{"formula": "Al2Fe3Si4", "sg": "Cmcm", "xc": "r²SCAN", "phonon free energy Fph(50 K) [meV/atom]": 56, "phonon free energy Fph(100 K) [meV/atom]": 56, "phonon free energy Fph(200 K) [meV/atom]": 48, "phonon free energy Fph(298 K) [meV/atom]": 32, "phonon free energy Fph(600 K) [meV/atom]": -55, "phonon free energy Fph(1000 K) [meV/atom]": -229}
{"formula": "ordered Mg0.25Hg0.5Cd0.25S", "sg": "I-42m", "xc": "r2SCAN and r2SCAN+rVV10", "remark": "signs depend on the cell's orientation", "r41 [pm/V]": -9.29, "r63 [pm/V]": -5.50}
{"formula": "PdS2", "sg": "C2/m", "xc": "r2SCAN+rVV10", "average phonon frequency ⟨ω⟩ [cm-1]": 231, "Debye temperature from the mean lattice vibrational frequency [K]": 443, "largest gap in the phonon spectrum [cm-1]": 64, "vibrational energy at 0 K [meV/atom]": 42.9, "constant-volume specific heat capacity at 298 K [kJ/(kg K)]": 0.388}
{"formula": "ScAuBaTe3", "sg": "P2_1/m", "xc": "r2SCAN+rVV10", "remark": "has imaginary modes; without LO-TO splitting", "highest optical phonon frequency at Γ [cm-1]": 231}